First-principles data

r2SCAN+U predicts that Na$_{3}$NiPd$_{3}$O$_{8}$ (#12) has an energy offset ΔE to the next same-spin valence band of 0.05 eV.